Computed values

Within r²SCAN+rVV10, SrF<sub>2</sub>(111) on top of Rh(111) (remark: an idealized interface; this method failed its lab check) is found to have an inverse interface capacitance (electronic and ionic response) of -1.9 m²/F and an interface contribution to EOT (relaxed ions) of -0.6 Å.